Computed values

Q: What does PET-MAD-S 1.6 (machine-learned potential) give for ScPd6In2 (No. 189)?
A: The lowest optical phonon frequency at Γ (imaginary shown as negative) is 42.97 cm-1.

Q: What does DFT-PBEsol give for GeSiO4 (No. 65)?
A: The lowest optical phonon frequency at Γ (imaginary shown as negative) is 179.0 cm-1, the average high-frequency dielectric constant is 3.928 and the static refractive index n(0) averaged over directions is 1.982.